First-principles data

Hf3Rh2IrGa3 [P-62m, #189] / r2SCAN / plasma frequency 2.15 eV / rms Fermi velocity 2.84 ×10⁵ m/s / resistivity times mean free path 33.3 ×10⁻¹⁶ Ω m² / lowest plasma frequency 2.08 eV / highest plasma frequency 2.29 eV / resistivity times mean free path along best axis 29.1 ×10⁻¹⁶ Ω m²
Co8RhS8 [Fm-3m, #225] / r2SCAN / plasma frequency 2.01 eV / rms Fermi velocity 2.87 ×10⁵ m/s / resistivity times mean free path 35.6 ×10⁻¹⁶ Ω m²
Ca2ZnSb [Amm2, #38] / r²SCAN+rVV10 / plasma frequency 2.59 eV / rms Fermi velocity 5.36 ×10⁵ m/s / resistivity times mean free path 40.9 ×10⁻¹⁶ Ω m² / lowest plasma frequency 1.01 eV / highest plasma frequency 4.23 eV / resistivity times mean free path along best axis 16.1 ×10⁻¹⁶ Ω m²
La3BiTe2 [P-3m1, #164] / r²SCAN+rVV10 / plasma frequency 3.65 eV / rms Fermi velocity 5.78 ×10⁵ m/s / resistivity times mean free path 22.2 ×10⁻¹⁶ Ω m² / lowest plasma frequency 3.37 eV / highest plasma frequency 3.78 eV / resistivity times mean free path along best axis 20.5 ×10⁻¹⁶ Ω m²
Y3Ir2PtZn3 [P-62m, #189] / r2SCAN / plasma frequency 3.61 eV / rms Fermi velocity 4.06 ×10⁵ m/s / resistivity times mean free path 16.9 ×10⁻¹⁶ Ω m² / lowest plasma frequency 3.28 eV / highest plasma frequency 4.19 eV / resistivity times mean free path along best axis 12.0 ×10⁻¹⁶ Ω m²
Ti7V6 [R-3m, #166] / r2SCAN / plasma frequency 2.41 eV / rms Fermi velocity 1.55 ×10⁵ m/s / resistivity times mean free path 15.0 ×10⁻¹⁶ Ω m² / lowest plasma frequency 1.42 eV / highest plasma frequency 2.77 eV / resistivity times mean free path along best axis 11.8 ×10⁻¹⁶ Ω m²
TaNbCTe2 [P3m1] / r²SCAN+rVV10 / plasma frequency 2.38 eV / rms Fermi velocity 4.95 ×10⁵ m/s / resistivity times mean free path 45.3 ×10⁻¹⁶ Ω m² / lowest plasma frequency 0.97 eV / highest plasma frequency 2.84 eV / resistivity times mean free path along best axis 32.6 ×10⁻¹⁶ Ω m²
Ca2Pd3Ge2 [C2/m, #12] / r2SCAN / plasma frequency 3.40 eV / rms Fermi velocity 5.87 ×10⁵ m/s / resistivity times mean free path 26.8 ×10⁻¹⁶ Ω m² / lowest plasma frequency 1.17 eV / highest plasma frequency 5.10 eV / resistivity times mean free path along best axis 12.2 ×10⁻¹⁶ Ω m²